Simulation summary

With r²SCAN, we obtain for alpha-Sr3(PO4)2 a binding energy of a hydrogen-like donor of 54.3 meV, an orbital radius of a hydrogen-like donor of 9.5 Å and a static permittivity that screens a point charge of 15.0.
Calculations on Bi7SbO12 in P1 with r²SCAN yield a binding energy of a hydrogen-like donor of 4.9 meV, an orbital radius of a hydrogen-like donor of 40.3 Å and a static permittivity that screens a point charge of 37.4.
Calculations on ZnS in P6_422 with GGA-PBEsol yield a binding energy of a hydrogen-like donor of 9.8 meV, an orbital radius of a hydrogen-like donor of 49.5 Å and a static permittivity that screens a point charge of 14.8.
With r²SCAN+rVV10, we obtain for ordered Cd0.5Zn0.5In2Se2S2 in F-43m a binding energy of a hydrogen-like donor of 8.5 meV, an orbital radius of a hydrogen-like donor of 62.7 Å and a static permittivity that screens a point charge of 13.4.
Calculations on Zr2ON2 in C2/m with r²SCAN yield a binding energy of a hydrogen-like donor of 16.4 meV, an orbital radius of a hydrogen-like donor of 11.1 Å and a static permittivity that screens a point charge of 39.5.